DFT results

When ZrIr3Ge4 (Pm) is calculated with vdW-DF2, the DOS near E_F (about ±0.2 eV) is 0.457 states/eV per atom.
When Ta4HfW5 (P4/mmm) is calculated with DFT-r2SCAN, the DOS near E_F (about ±0.2 eV) is 0.881 states/eV per atom.
When PbRhO3 (P63/mmc) (on the lattice of BaRhO3) is calculated with DFT-HSE06, the DOS near E_F (about ±0.2 eV) is 0.408 states/eV per atom.
We ran MGGAC on MoRuCo (Amm2) (-1% biaxial strain in the (001) plane) and found that its DOS near E_F (about ±0.2 eV) is 0.864 states/eV per atom.